DFT results

Formula  Space group  Functional  Average imaginary part of the interband relative permittivity (800–2500 nm)
Mg2Cu3Si  P63/mmc  DFT-r2SCAN  21
tetragonal Y3NiPd2  P4/mmm  DFT-r2SCAN  9.6
tetragonal Ru2HfIn  P4/mmm  DFT-r2SCAN  15
Zr2Be2Cd  Cmmm  DFT-r2SCAN  30